compound  case  method  remark  D(0 K) [eV]
gas-phase dissociation InOCl⁺ → InO⁺ (as loosely held pieces) + Cl  -  ωB97M-V//ωB97X-D3(BJ)  not checked against measurements  2.71
Cl loss from RuClBr⁺ to give RuBr⁺ in the gas phase  -  ωB97M-V//ωB97X-D3(BJ)  not checked against measurements  2.37
the gas-phase dissociation AlMe2(NSi2H6)⁻ → AlMe(NSi2H6) + CH3⁻  -  ωB97M-V//ωB97X-D3(BJ)  not checked against measurements  3.75
ZrCl₃(OSiH₃)⁻(g) → ZrCl₃⁻(g) + SiH₃O(g)  -  ωB97M-V//ωB97X-D3(BJ)  not checked against measurements; a ground state's spin is unsure  5.54
TaCl₃(NC₄H₈)⁻ + Cl dissociation channel of isolated TaCl₄(NC₄H₈)⁻  ligand: pyrrolidino  ωB97M-V//ωB97X-D3(BJ)  not checked against measurements; a ground state's spin is unsure  4.81
gas-phase dissociation SeMe(SMe)⁺ → SeMe⁺ + SMe  -  ωB97M-V//ωB97X-D3(BJ)  not checked against measurements  3.31
gas-phase dissociation ZrF2(NMe2)⁺ → ZrF2 + NMe2⁺  -  ωB97M-V//ωB97X-D3(BJ)  not checked against measurements; a ground state's spin is unsure; the ion is taken intact, though it has a lower isomer  6.28
the gas-phase dissociation BF3(SMe2)⁺ (in loosely held pieces) → BF3 + Me2S⁺  -  ωB97M-V//ωB97X-D3(BJ)  not checked against measurements  0.16
gas-phase dissociation InMe(nBu)⁺ → In(nBu)⁺ + CH3  -  ωB97M-V//ωB97X-D3(BJ)  not checked against measurements  2.52
gas-phase dissociation AsHPh⁺ → AsPh + H⁺  -  ωB97M-V//ωB97X-D3(BJ)  not checked against measurements  8.75
gas-phase dissociation ZrCl4(NHMe2)⁻ → ZrCl4⁻ + HNMe2  -  ωB97M-V//ωB97X-D3(BJ)  not checked against measurements  0.77
fragmentation of gas-phase MoCl₂(CO)⁺ to CO⁺ and neutral MoCl₂  -  ωB97M-V//ωB97X-D3(BJ)  not checked against measurements  7.02
Br loss from CFBrI⁺ to give CFI⁺ in the gas phase  -  ωB97M-V//ωB97X-D3(BJ)  not checked against measurements  3.52
fragmentation of gas-phase Al(SiH₃)Cl₂⁺ to SiH₃⁺ and neutral AlCl₂  -  ωB97M-V//ωB97X-D3(BJ)  not checked against measurements  1.51
gas-phase fragmentation of the GeF₂Cl₂⁻ anion to Cl⁻ and neutral GeF₂Cl  -  ωB97M-V//ωB97X-D3(BJ)  not checked against measurements  2.21
ReCl₂⁻ + Cl dissociation channel of isolated ReCl₃⁻  -  ωB97M-V//ωB97X-D3(BJ)  not checked against measurements; a ground state's spin is unsure; the ion may have a lower form  3.39
gas-phase dissociation SnCl2(OMe2)⁺ → SnCl(OMe2) + Cl⁺  -  ωB97M-V//ωB97X-D3(BJ)  not checked against measurements  8.39
Br loss from RuBr₄⁺ to give RuBr₃⁺ in the gas phase  -  ωB97M-V//ωB97X-D3(BJ)  not checked against measurements; a ground state's spin is unsure  1.90
gas-phase I⁻ elimination from CHClBrI⁻ (a complex of weakly interacting fragments) to form CHClBr  -  ωB97M-V//ωB97X-D3(BJ)  not checked against measurements  0.41
gas-phase dissociation TiH(NHMe)3⁺ (rearranged) → Ti(NHMe)3 + H⁺  -  ωB97M-V//ωB97X-D3(BJ)  not checked against measurements  9.93
the gas-phase dissociation AlCl3(CO)⁻ → AlCl2(CO)⁻ (as loosely held pieces) + Cl  -  ωB97M-V//ωB97X-D3(BJ)  not checked against measurements  4.51
gas-phase dissociation Rh(iPr-amd)(CO)2⁺ → Rh(iPr-amd)(CO) + CO⁺  iPr-amd: N,N'-diisopropylacetamidinato  ωB97M-V//ωB97X-D3(BJ)  not checked against measurements  9.23
the gas-phase dissociation ZnMe(SiCl3)⁻ → ZnMe⁻ + SiCl3  -  ωB97M-V//ωB97X-D3(BJ)  not checked against measurements  3.01
gas-phase dissociation Ti(CF3)(OMe)3⁺ → Ti(CF3)(OMe)2 + OCH3⁺ (rearranged)  -  ωB97M-V//ωB97X-D3(BJ)  not checked against measurements  2.24